DFT results

C2H2 adsorbed on Si-terminated IrSi(011) (axes b < a < c) was studied in detailed balance with unit sticking on RPBE//rev-vdW-DF2 (remark: the same calculation in rev-vdW-DF2 missed its lab check on binding energies), where its base-10 logarithm of the desorption rate constant in s⁻¹ at 200 °C equals 1.4, its base-10 logarithm of the desorption rate constant in s⁻¹ at 300 °C equals 4.2 and its base-10 logarithm of the desorption rate constant in s⁻¹ at 400 °C equals 6.2.
Within rev-vdW-DF2//r²SCAN+rVV10, tetrakis(dimethylamido)hafnium adsorbed on a full inhibitor layer of (dimethylamino)trimethylsilane (bound by SiMe3(NMe2) + H* → SiC3H9* + C2H7N; 2.5 per nm²) on amorphous HfO2 surface with an OH density of 6.7 nm⁻² (lateral cell area: 1.19 nm²) (remark: not checked against measurements; one patch of a glass that a learned potential made) is found to have a molecular ΔE_ads (negative for binding) of -0.76 eV.
the gas-phase reaction Cu(hfac)2(NH2Me) → Cu(hfac)2 + MeNH2 (hfac: hexafluoroacetylacetonato) was studied in ωB97M(2)//PBE0-D3(BJ) (remark: this method missed its lab check), where its DH_298 (bond dissociation enthalpy) equals 77.4 kJ/mol.
In-vacancy-assisted migration of In-site Si in bixbyite In2O3 (path: the lowest for long-range travel, charge -2) was studied in DFT (PBEsol) (remark: a rival form or path lies close; not checked against measurements), where its ΔVm (> 0 if the migration barrier rises under compression) equals -10.7 Å³, its lowest slope of migration energy vs. tensile biaxial strain in the (001) plane among hop orientations equals -10 meV/%, its rate of change of the diffusion barrier with equibiaxial tensile strain in the (001) plane, highest value over orientations equals 228 meV/%, its lower limit over orientations of the slope of hopping barrier versus tensile strain, uniaxial loading along [110] equals -10 meV/% and its (∂Em/∂ε)_max over orientations, uniaxial stress along [110], tension positive equals 92 meV/%.
The reaction Hf(NMe2)4 → C8H23HfN4* + H* (by C-H scission; Hf(NMe2)4 = tetrakis(dimethylamido)hafnium) at a full inhibitor layer of 1-hexyne (bound by BuCCH → C6H9* + ½ H2; 5.4 per nm²), less one molecule per cell, on clean (110) surface of tungsten (1.48 nm² slab cell, gas phase at 10 Pa) was studied in transition-state theory on rev-vdW-DF2//r²SCAN+rVV10 (remark: not checked against measurements; a product has no bond to the surface, and might desorb; assumes that the H is carried off; with estimated vibrations), where its base-10 logarithm of the per-site net rate in s⁻¹ at 150 °C, assuming no competing reactions equals -21.6, its base-10 logarithm of the per-site net rate in s⁻¹ at 250 °C, assuming no competing reactions equals -18.8 and its base-10 logarithm of the per-site net rate in s⁻¹ at 350 °C, assuming no competing reactions equals -16.8.
Within HSE06 on r²SCAN geometries, an In atom (bonded to 5 O at 2.09 to 2.18 Å) in In-Ga-Zn oxide (amorphous, 3:1:1 metal atomic ratio) (pristine structure from quench run 3) (remark: such values missed their lab check, which had only other elements; a learned potential made the glass) is found to have a C_Q (e²qQ/h) of ¹¹⁵In of 147 MHz.
Al migration by the vacancy mechanism in TiN (Fm-3m) (on Ti's site, paired with a vacancy of Ti) was studied in optB86b-vdW on r²SCAN geometries (remark: not checked against measurements; activation energies built on it missed their lab check), where its barrier to long-range 3D migration equals 3.80 eV and its highest transition-state energy among the impurity hops, referenced to the ground-state impurity–vacancy complex equals 2.44 eV.
Within ωB97X-D3(BJ), the transition state for the protolysis reaction TiI4 + (CH3)2NNH2 → Ti(CH3N(CH3)NH)I3 + HI in the gas phase (singlet pathway) is found to have a length of the breaking Ti–I bond of 4.08 Å, a Mayer bond order of the breaking Ti–I bond of 0.10, a length of the breaking H–N bond of 1.10 Å, a Mayer bond order of the breaking H–N bond of 0.66, a Ti-N distance (forming bond) of 2.03 Å and a MBO of the forming Ti–N bond of 1.13.